| crystal | case | functional | remark | result |
|---|---|---|---|---|
| SiMe3F adsorbed on bare Rh(111) | non-dissociative adsorption, θ = 1.01 nm⁻² | r2SCAN+rVV10 | - | deformation energy of the surface 0.01 eV; deformation energy of the adsorbate 0.02 eV; interaction energy of the deformed adsorbate and surface -0.68 eV; nonlocal dispersion term of the adsorption energy -0.42 eV |
| 2,2,6,6-tetramethyl-3,5-heptanedione (enol) adsorbed on amorphous SiO2 with 4.1 OH per nm² | non-dissociative adsorption, θ = 0.34 nm⁻² | r2SCAN+rVV10 | one small patch, and a learned potential made the glass; the surface is metastable, as it has a lower form | deformation energy of the surface 0.10 eV; deformation energy of the adsorbate 0.03 eV; interaction energy of the deformed adsorbate and surface -1.40 eV; nonlocal dispersion term of the adsorption energy -0.60 eV |
| MoCl5 on Si(111) terminated by one CH3 group per surface Si atom | non-dissociative adsorption, θ = 0.87 nm⁻² | r2SCAN+rVV10 | the gap nearly closes, so it's sensitive to the cell and method | deformation energy of the surface 0.03 eV; deformation energy of the adsorbate 0.08 eV; interaction energy of the deformed adsorbate and surface -0.98 eV; nonlocal dispersion term of the adsorption energy -0.31 eV; zero-point energy change on adsorption 0.01 eV; highest harmonic wavenumber of the adsorbate 450 cm-1 |
| tBuNH2 adsorbed on TiN(111), with a full layer of NH in the places of the next N | non-dissociative adsorption, θ = 1.08 nm⁻² | r2SCAN+rVV10 | an idealized termination | deformation energy of the surface 0.04 eV; deformation energy of the adsorbate 0.00 eV; interaction energy of the deformed adsorbate and surface -0.52 eV; nonlocal dispersion term of the adsorption energy -0.32 eV |
| AsH3 on unpassivated NiAl(110) | non-dissociative adsorption, θ = 1.08 nm⁻² | r2SCAN+rVV10 | at best metastable, as a reacted form is lower in r2SCAN+rVV10 | deformation energy of the surface 0.20 eV; deformation energy of the adsorbate 0.05 eV; interaction energy of the deformed adsorbate and surface -1.00 eV; nonlocal dispersion term of the adsorption energy -0.21 eV; zero-point energy change on adsorption 0.06 eV; highest harmonic wavenumber of the adsorbate 2182 cm-1 |
| SiMe3Cl adsorbed on bare anatase TiO2(101) | coverage 0.86 per nm², intact | r2SCAN+rVV10 | at best metastable, as a reacted form is lower in r2SCAN+rVV10 | deformation energy of the surface 0.07 eV; deformation energy of the adsorbate 0.10 eV; interaction energy of the deformed adsorbate and surface -0.92 eV; nonlocal dispersion term of the adsorption energy -0.38 eV |
| SiH2(NHtBu)2 adsorbed on bare Cu(111) | non-dissociative adsorption, θ = 0.67 nm⁻² | r2SCAN+rVV10 | - | deformation energy of the surface 0.14 eV; deformation energy of the adsorbate 1.23 eV; interaction energy of the deformed adsorbate and surface -3.07 eV; nonlocal dispersion term of the adsorption energy -0.86 eV |
| CH3 on Ru(0001)-(1×1)-H with H in fcc hollow sites | non-dissociative adsorption, θ = 0.99 nm⁻² | r2SCAN+rVV10 | at best metastable, as a reacted form is lower in r2SCAN+rVV10 | deformation energy of the surface 0.32 eV; deformation energy of the adsorbate 0.27 eV; interaction energy of the deformed adsorbate and surface -1.65 eV; nonlocal dispersion term of the adsorption energy -0.17 eV; zero-point energy change on adsorption 0.18 eV; highest harmonic wavenumber of the adsorbate 3146 cm-1 |